Simulation summary

crystal & symmetry & system & theory & remark & result \\
\hline
Bi2 Ga5 P1 Sb2 & R3m & - & r²SCAN & without LO-TO splitting & highest zone-center phonon frequency 337 cm⁻¹ \\
CaAg4Sb2 & R-3m & - & mBEEF & - & volume 22.5 Å³ per atom \\
barium zirconium lead oxide (Ba₂ZrPbO₆) & Fm-3m & -0.5% uniaxial strain along [111] & PET-MAD-S 1.6 (machine-learned potential) & - & volume 15.3 Å³ per atom \\
Ni-Sn compound NiSn & P6/mmm & - & HSE06 & without LO-TO splitting & highest zone-center phonon frequency 262 cm⁻¹ \\
cadmium hafnium nitride (CdHfN₂) & I4₁/amd & on the lattice of MgHfN2 & r²SCAN & - & lowest optical phonon at the zone centre (negative if imaginary) 98.68 cm⁻¹ \\
Cl6 Cs2 Ge1 Zn1 & Fm-3m & - & LDA & without LO-TO splitting & highest zone-center phonon frequency 284 cm⁻¹ \\
Cd4 S1 Se2 Te1 & P3m1 & - & r²SCAN & - & lattice constant a 4.368 Å; lattice constant c 14.27 Å; density 5.406 g/cm³; mean distance to the nearest neighbour 2.640 Å \\
Nb-Ta-Mo compound Nb₃Ta₄Mo & P4/mmm & - & MGGAC & - & density of states within about 0.2 eV of the Fermi level 1.217 states/eV per atom \\
Au-Ag-Zn compound Au₂AgZn & P4/mmm & - & HSE06 & - & lowest optical phonon at the zone centre (negative if imaginary) 61.79 cm⁻¹ \\
cesium copper carbide (CsCuC₂) & P4/mmm & - & PBEsol & doubtful & hole mass (harmonic mean over directions) 0.777 m_e \\
ordered InAs₀.₂₅Sb₀.₇₅ & Pmm2 & - & PBEsol & - & volume 33.0 Å³ per atom \\
C1 O2 & R-3c & at 2 GPa & HSE06+D3(BJ) & - & calculated band gap 8.63 eV \\
Ti2NbV2Fe & C2/m & - & r²SCAN+rVV10 & doubtful: the average over energy may be far from the value at the Fermi level itself, and can even change the other way & density of states within about 0.2 eV of the Fermi level 0.778 states/eV per atom \\
As3 B1 Ga1 Y1 & C222₁ & - & PBEsol & - & formation energy -0.10 eV per atom \\
Cs1 F3 Ge1 & P2₁/m & - & mBJ & - & mean electron effective mass 1.72 electron masses \\
magnesium mercury zinc telluride (Mg₂HgZnTe₄) & Pmm2 & +1.6% biaxial strain in the (100) plane, other dimensions held & PBEsol & doubtful & mean electronic relative permittivity 8.283; long-wavelength refractive index (mean over directions) 2.878 \\
BaCa3Zn4Ge4 & C2/m & -0.8% uniaxial strain along [001] & PET-OMAD-S (machine-learned potential) & - & energy relative to the unstrained cell 0.588 meV/atom; uniaxial stress, positive in tension -1.045 GPa \\
Sc-Zr-Ti-Co compound Sc₃ZrTi₂Co₆ & Cmmm & - & PET-OMat-S (machine-learned potential) & - & shear modulus (Hill average) 51.61 GPa; Young's modulus (Hill average) 135.9 GPa; highest zone-centre vibration of the computed cell 292.4 cm⁻¹; energy of mixing from ScTiCo2 and ScZrCo2 in the P4/mmm structure 10.10 meV/atom; Poisson's ratio (Hill average) 0.316; longitudinal speed of sound in a polycrystal 5.519 km/s \\
Pt-Tl compound Pt₃Tl & Pm-3m & - & optPBE-vdW & - & volume 17.5 Å³ per atom \\
potassium zirconium tantalum oxide (K₂ZrTaO₆) & Fm-3m & - & HSE06 & - & lowest optical phonon at the zone centre (negative if imaginary) 158.9 cm⁻¹ \\
As1 Ga1 In4 Sb4 & R3m & at 1.5 GPa & r²SCAN & - & density of states within about 0.2 eV of the Fermi level 0.032 states/eV per atom \\
B1 Hf1 S1 Ti1 & P-3m1 & - & HSE06 & - & density of states within about 0.2 eV of the Fermi level 0.361 states/eV per atom \\
calcium aluminum telluride (CaAl₂Te₄) & P4/nbm & +1% biaxial strain in the (001) plane & ωB97X & - & calculated smallest direct gap 6.159 eV \\
hafnium iron nickel silicide (HfFeNiSi₂) & I-4m2 & -0.8% uniaxial strain along [001] & r²SCAN & - & volume 13.2 Å³ per atom \\